Computed values

[r2SCAN+rVV10 shifted to the HSE06 gap] C16H22N2O5 (space group P1): refractive index in the long-wavelength limit = 1.69, electronic dielectric constant = 2.84, n at 589 nm = 1.72, long-wavelength birefringence = 0.240, refractive-index anisotropy at 589 nm = 0.271, Abbe coefficient = 27